{"compound": "P at the coincidence-type interphase boundary between (111)-oriented Cu and (0001)-oriented, Ta-terminated trigonal Ta₂N", "system": "lowest-energy site, one solute atom per 0.72 nm², 13:9 surface unit cell match, twist angle 13.9°, Ta₂N strain -1.2% and -1.2%", "method": "r2SCAN", "remark": "an idealized interface, with no sites tried inside the Ta2N", "nearest Cu neighbor distance of the P solute [Å]": 2.28, "nearest Ta neighbor distance of the P solute [Å]": 2.45, "q_Bader of the P solute [e]": -0.68, "Voronoi cell volume of the P solute [Å³]": 10.7}
{"compound": "P substituting for Al at the (101)[010] symmetric tilt grain boundary in θ-CuAl2", "system": "most stable site, one solute atom per 0.92 nm²", "method": "r2SCAN", "remark": "a lower structure of the clean boundary exists", "nearest Cu neighbor distance of the P solute [Å]": 2.34, "nearest Al neighbor distance of the P solute [Å]": 2.43, "Voronoi cell volume of the P solute [Å³]": 15.4}